DFT results

crystal  symmetry  case  method  remark  energy of substitution [eV]
tetragonal AgInGa5  P4/mmm  Mg atom occupying an Ag lattice site, on 1 of 8 sublattice sites  r2SCAN+SOC  doubtful: it includes the strain energy of another functional's geometry  -0.5
monoclinic Cd2Si2PAs3  C2  Se atom occupying a P lattice site, on 1 of 4 sublattice sites  PET-OMat-S+D3(BJ) (machine-learned potential)  -  0.2
tetragonal HgZnS2  I-42d  Li atom occupying a Zn lattice site, on 1 of 8 sublattice sites  PBEsol  -  0.3
monoclinic AlBiS2  C2/m  Sn atom occupying an Al lattice site, on 1 of 8 sublattice sites  HSE06  doubtful  2.4
orthorhombic CuBiHfS4  Imma  Zr atom occupying a Hf lattice site, on 1 of 4 sublattice sites  r2SCAN  -  -0.1
rhombohedral Cd3HgS2Se2  R3m  Ga atom occupying a Hg lattice site, on 1 of 4 sublattice sites  PBEsol  doubtful  -0.4
tetragonal Ta7Mo  P4/mmm  W atom occupying a Mo lattice site, on 1 of 4 sublattice sites  PBEsol  -  0.1
RuCd2C6N6  P-31m  As substituting for N, 1 in 18  r2SCAN+D3(BJ)-ATM  -  3.4